Calculations on Sb2SiO5 in C2/c with HSE06 hybrid DFT yield a κL along a at 300 K (HSE06, BTE) of 2.34 W m-1 K-1, a lattice thermal conductivity along the b axis at 300 K from the Boltzmann transport equation with HSE06 of 2.14 W m-1 K-1, a κL,c (300 K, BTE, HSE06) of 4.73 W m-1 K-1, a mean free path above which phonons carry half of the heat at 300 K (Boltzmann transport, HSE06) of 6.6 nm, an average isotopically pure lattice thermal conductivity at 300 K (BTE, HSE06) of 3.06 W m-1 K-1 and a relative contribution of four-phonon processes to the scattering of heat-carrying modes at 300 K, from the Boltzmann transport equation with HSE06 of 12.3 %.
With r²SCAN+rVV10, we obtain for Tl2BiSbTe4 in P2/m a ρ of 7.63 g cm⁻³, an E_hull (compound itself excluded from the hull) of 2 meV atom⁻¹ and a cohesive energy (E_coh) of 2.80 eV/atom.
Calculations on La2Zr2O7 in C2/m with r2SCAN meta-GGA yield a calculated electronic band gap of 4.6 eV.
With r2SCAN meta-GGA, we obtain for ZnAl2O4 spinel in Fd-3m a lattice thermal conductivity κa at 300 K from r2SCAN BTE calculations of 29.18 W m-1 K-1, a r2SCAN lattice thermal conductivity κL in the b direction at 300 K from the phonon Boltzmann equation of 29.18 W m-1 K-1, a c-axis lattice thermal conductivity at 300 K from the Boltzmann transport equation with r2SCAN of 29.18 W m-1 K-1, a cutoff MFP giving half of the total lattice thermal conductivity at 300 K by the BTE with the r2SCAN meta-GGA of 108.7 nm, an isotope-pure κph at T = 300 K, averaged over directions (BTE, r2SCAN) of 30.03 W m-1 K-1 and a four-phonon contribution to the total scattering rate of heat-carrying phonons at 300 K (BTE, r2SCAN) of 2.8 %. In the lab, it shows a thermal conductivity of 27.3 W/(m K) (ceramic, 97.0% dense, xenon flash).
With AMSET without the carriers' screening of phonons (r²SCAN's bands fitted to HSE06's, with spin-orbit coupling), we obtain for K3SbSe4 in R3c a μe (AMSET, 600 K) of 4 cm²/(V s), a maximum n-type power factor at 600 K (AMSET) of 1.2 μW/(cm K²), a thermoelectric power from AMSET for 10¹⁹ electrons/cm³ at 600 K of -339 μV/K, a ZT at optimal n-type doping (T = 600 K, assumed κL) of 0.07, an AMSET electron mobility along the second-best axis at 600 K of 4 cm²/(V s) and a polar optical phonon scattering rate of electrons in the pure crystal at 600 K of 421.0 per ps.
With r2SCAN meta-GGA, we obtain for Ca2YbO3 in P-3m1 a ΔHf of -3.2 eV/atom.
With r²SCAN+rVV10, we obtain for the (210) surface plane of SrPtSi in P213 an electron work function of 3.6 eV.
With HSE06 with spin-orbit coupling where it matters, at 300 K, we obtain for CaZn2As2 in P-3m1 a m*_DOS,h (HSE06) of 0.33 m_e.
Calculations on Cu6ZnGe in P-6m2 with GGA-PBEsol yield an intrinsic (phonon-limited) resistivity along the easy transport direction at 300 K of 5.15 uOhm cm, a ratio of the largest to the smallest principal resistivity of 1.54, an electron-phonon resistivity at 77 K in the Ziman approximation of 1.10 uOhm cm, a temperature coefficient of resistivity (TCR) due to electron-phonon scattering at 300 K of 0.358 % per K, a Drude relaxation time at 300 K of 14.9 fs and a plasma frequency (PBEsol) of 7.00 eV.
With r2SCAN meta-GGA, we obtain for Be3Si9B36C in R3m a cell volume per atom of 10 Å³ per atom.
With r2SCAN meta-GGA, we obtain for CsCl-type LiHg in Pm-3m a magnetic moment per atom of 0.0 μB per atom.
Calculations on YCuW2O8 in P2/c with r²SCAN+rVV10 yield a ΔHf of -2.5 eV/atom.
With HSE06 hybrid DFT, we obtain for ilmenite-type ZnSnO3 a κL along a at 300 K (HSE06, BTE) of 7.18 W m-1 K-1, a lattice thermal conductivity along the b axis at 300 K from the Boltzmann transport equation with HSE06 of 7.18 W m-1 K-1, a κL,c (300 K, BTE, HSE06) of 4.96 W m-1 K-1, a mean free path above which phonons carry half of the heat at 300 K (Boltzmann transport, HSE06) of 37.9 nm, an average isotopically pure lattice thermal conductivity at 300 K (BTE, HSE06) of 6.51 W m-1 K-1 and a relative contribution of four-phonon processes to the scattering of heat-carrying modes at 300 K, from the Boltzmann transport equation with HSE06 of 13.8 %.
Calculations on FeIrBr6 in C2 with r²SCAN+U+rVV10 yield a ρ of 5.64 g cm⁻³ and an E_hull (compound itself excluded from the hull) of -1 meV atom⁻¹.
Calculations on LiNi9O10 in P-1 with r2SCAN meta-GGA yield a maximum local moment m_max of 1.59 Bohr magnetons, a saturation magnetic polarisation Js of 0.07 T, a magnitude of the spin polarization at the Fermi level of 99 % and an energy gain of the FM state over the most stable alternative spin configuration of -107 meV per magnetic atom.
With r2SCAN meta-GGA, we obtain for alpha-Zr5Si4 a magnetic moment per atom of 0.0 μB per atom.
With TASK, we obtain for SrZn2As2 in P-3m1 a calculated difference between the minimum direct gap and the fundamental gap with the TASK functional of 0.00 eV.
With r²SCAN+rVV10, we obtain for Ag2CdGeTe4 in I-4 an incompressibility of 46 GPa.
With r²SCAN+rVV10, harmonic, we obtain for La5SbTe4 in R-3m (element: Te) a min ω_opt(Γ) (r2SCAN, < 0 if imaginary) of 47 1/cm, a r2SCAN wavenumber of the highest optical mode at Γ excluding the non-analytical term of 152 1/cm, a lowest r2SCAN vibrational frequency among modes that double the unit cell (negative for an imaginary mode) of 24 1/cm, a largest imaginary phonon frequency (r2SCAN, given as negative, 0 if none) of 0 1/cm, a maximum phonon frequency (r2SCAN) of 152 1/cm and a r2SCAN phonon frequency averaged over all modes of 102 1/cm.
With r2SCAN meta-GGA, we obtain for Y7Pt3 in P63mc a ρ of 7.44 g cm⁻³, an E_hull (compound itself excluded from the hull) of 15 meV atom⁻¹, a cohesive energy (E_coh) of 5.47 eV/atom and a N(EF) of 1.13 per eV per atom.
Calculations on the (110) surface of Sc11Cu4Al9 in Cmmm with r2SCAN meta-GGA yield an electron work function of 3.4 eV.
Calculations on Ca5Ge2Bi in I4/mcm with r2SCAN meta-GGA yield an incompressibility of 41 GPa.
Calculations on the (0001) surface of WRu3 in P63/mmc with r2SCAN meta-GGA yield a surface formation energy of 2.6 J m⁻².
Calculations on Be5Te3Se2 in C2 (temperature: 300) with Boltzmann equation in r²SCAN yield a mean phonon thermal conductivity at 300 K calculated with the r2SCAN functional of 35.4 W m-1 K-1, a r2SCAN BTE phonon thermal conductivity κph in the direction of poorest heat conduction at 300 K of 33.80 W m-1 K-1, a max/min LTC anisotropy at 300 K (DFT-r2SCAN + BTE) of 1.12, a mean ratio of phonon line width to phonon frequency at 300 K (DFT-BTE, r2SCAN) of 0.29 % and an off-diagonal fraction κOD/κL at 300 K (BTE, r2SCAN) of 0.29 %.
With derived from AMSET without the carriers' screening of phonons (r²SCAN's bands fitted to HSE06's, with spin-orbit coupling), and from the phonons' Boltzmann equation (r²SCAN+rVV10), we obtain for Sn4TeS3 in Pm a ZT_max (n-type, T = 600 K, κph scaled from 300 K) of 0.941.
Calculations on BeO in F-43m with HSE06 hybrid DFT yield a calculated electronic band gap of 8.7 eV. When BeO (adamantine) is measured, the band gap is 10.5 eV (300 K).
With HSE06 hybrid DFT, we obtain for SrMg5O6 in C2/m a calculated direct band gap of 5.65 eV.
With HSE06 hybrid DFT, we obtain for TbGaO3 in Pnma a largest principal value of the lattice thermal conductivity tensor at 300 K (HSE06, phonon BTE) of 7.01 W m-1 K-1.
Calculations on Hf4C3Sb in P63/mmc with r²SCAN+rVV10 yield a cell volume per atom of 15 Å³ per atom.
With r2SCAN meta-GGA, we obtain for ScCr(BO3)2 in R-3 a ΔHf of -2.9 eV/atom.
With r2SCAN meta-GGA, we obtain for Sc5Hf5Ge6 in Amm2 an average interband ε2 from 800 to 2500 nm of 28.5, a volume-normalized absorption cross-section of a small spherical particle in water, averaged over λ = 700–1350 nm of 5.2 μm² per μm³ and a volume-normalized absorption cross-section of a small spherical particle in water, averaged over λ = 400–700 nm of 13.1 μm² per μm³.
With Meep, on r²SCAN, we obtain for Tb3Ag3Ga8 in Immm a wire-grid PER at 365 nm of 33.6 dB and a WGP transmittance at 365 nm of 70 %.